Simulation summary

r²SCAN run on YIr2B2C (space group I4/mmm) finished: volume = 12.5 Å^3/atom
r²SCAN run on Tl4CaCd3F12 (space group Im-3m) finished: volume = 17.2 Å^3/atom